Calculated properties

Y2IrIn in No. 123, point defect v_Ir^{×}, relative to the pure elements, supercell of 32 atoms; PBEsol; formation enthalpy: 1.16 eV
Cr5Rh in No. 123, (110) face, film 8.0 angstroms in thickness; PBEsol (remark: doubtful); work function Φ: 5.00 eV
MnNi4Ge in No. 12, (100) face, film 11.2 angstroms in thickness; HSEsol (remark: doubtful: it includes the strain energy of another functional's geometry); E_surf: 1.92 J/m^2
Rb2PdO2 in No. 71, point defect S_O, 1 in every 14 substituted; HSE06; computed widest DOS gap near the Fermi level E_F: 2.957 eV; computed E_gap (HOMO-LUMO): 2.957 eV
manganese selenide in No. 194, (11-20) face, film 7.5 angstroms in thickness; r²SCAN (remark: not the ground state); net magnetic moment μ: 2.37 μB/atom
Mo2CoNiSi2 in No. 160, point defect Sb_Si (4-fold site), 1 in every 8 substituted; r²SCAN; lattice constant a: 3.896 Å; lattice parameter c: 19.85 Å; ⟨d⟩ from the doped site to its 4 NNs: 2.495 Å; relative change in mean atomic volume: 2.872 %
SrInN in No. 129; SCAN; DOS within ~0.4 eV of E_F: 0.157 states/eV per atom
LaPtPdIn, (10-10)-oriented film, ca. 8 Å thick, outermost lanthanum exchanged for yttrium; HSE06; work function Φ: 3.78 eV
Fe2Nb2O7 in No. 12; PBEsol; volume per atom: 13.1 Å3/atom
PtNi6Zn2 in C2/m, (100) surface, 3.8 Å film; HSE06 (remark: doubtful: it includes the strain energy of another functional's geometry); E_surf: 1.31 J/m^2
MnCo4Al5 in No. 123, (110) face, film 4.0 angstroms in thickness; HSE06; net magnetic moment μ: 1.05 μB/atom
A15 V3Pt in No. 223, point defect Pd_V, 1 in every 24 substituted; HSE06; DOS within ~0.4 eV of E_F: 0.721 states/eV per atom
Y4PdNi in C2/c, (001) surface, 5.1 Å film; GAM; work function Φ: 2.85 eV
gray tin (tin), (311) face, 7.9 Å layer with hydrogen surface passivation; PBEsol; CBM depth below vacuum: 3.91 eV
Co5PdNi6 in No. 65; EAM (force field); bulk modulus B_0: 175 GPa
CdZn7Te8 in No. 156, point defect Ga_Zn (site 5 of 7), 1 in every 21 substituted; LDA; computed widest DOS gap near the Fermi level E_F: 0.495 eV; computed E_gap (HOMO-LUMO): 0.000 eV
HfZrSe3Te in No. 12, 2D form, 2 layers thick; HSE06+D3; CBM depth below vacuum: 5.04 eV
Ca2LaTaO6 in No. 12, (010) face, film 5.9 angstroms in thickness; PBEsol; IP: 5.16 eV
Rh2Pd in No. 164, (0001) face, film 13.2 angstroms in thickness; PBEsol; E_surf: 2.64 J/m^2
Cu2HgSiSeSTe2 in No. 8; r²SCAN; volume per atom: 24.5 Å3/atom
Ba2LaRuO6 in No. 148, point defect Al_Ru, 1 in every 4 substituted; HSE06 (remark: not the ground state; doubtful: the cell isn't fully relaxed); computed widest DOS gap near the Fermi level E_F: 0.832 eV; total magnetic moment per cell: 7 μ_B; highest spin moment of any atom: 1.467 μ_B
Co3Ga in No. 139, (100) face, film 3.6 angstroms in thickness; HSE06; computed energy gap: 0.00 eV
NbV2B6 in R-3m; PBEsol; formation energy from the elements: -0.75 eV atom⁻¹
IrNi3Pd2 in No. 38; PET-OMat-S (machine-learned potential); formation energy from the elements: 0.12 eV atom⁻¹